First-principles data

| formula | symmetry | method | shear modulus [GPa] | Young's modulus [GPa] | Poisson ratio | density [g/cm³] | hydrostatic bulk modulus [GPa] | universal anisotropy index | lab value |
|---|---|---|---|---|---|---|---|---|---|
| tetragonal Ca2Cu3AuGe4 | P-4m2 | r2SCAN | 28.7 | 77.7 | 0.35 | 7.00 | 86.0 | 0.13 | - |
| Ca3Gd4O9 | R3 | r2SCAN | 42.0 | 113 | 0.34 | 5.92 | 118 | 1.1 | - |
| monoclinic selenium disulfide (SeS2) | C2 | r2SCAN+rVV10 | 7.4 | 19.3 | 0.30 | 2.93 | 12.1 | 16 | - |
| rhombohedral Ba2CoRhGa6 | R-3m | r2SCAN | 36.7 | 94.4 | 0.28 | 6.72 | 73.2 | 1.4 | - |
| rhombohedral Y3BiO6 | R-3 | r2SCAN | 56.0 | 148 | 0.32 | 6.11 | 141 | 0.14 | - |
| Mg14GaAl | Amm2 | r2SCAN | 19.4 | 50.4 | 0.30 | 2.10 | 42.7 | 0.15 | - |
| CuCrW2O8 | C2/c | r2SCAN+U | 69.6 | 184 | 0.32 | 7.85 | 168 | 0.19 | - |
| monoclinic HgC4N2H4Br2 | C2/m | r2SCAN+rVV10 | 6.6 | 17.8 | 0.34 | 4.00 | 18.0 | 3.8 | - |
| cubic ordered Mg0.25Cd0.75O | P-43m | r2SCAN | 22.3 | 62.7 | 0.41 | 5.87 | 111 | 2.4 | - |
| Co(VO)2(PO4)2·4H2O | P-1 | r2SCAN+U | 24.9 | 67.7 | 0.36 | 2.89 | 79.1 | 4.5 | - |
| tetragonal Nb4MoSi3 | I4/mcm | r2SCAN | 117 | 296 | 0.27 | 7.34 | 213 | 0.15 | - |
| hexagonal lanthanum oxysulfide | - | r2SCAN | 52.7 | 135 | 0.28 | 5.72 | 104 | 0.12 | density 5.75 g/cm³ (hexagonal) |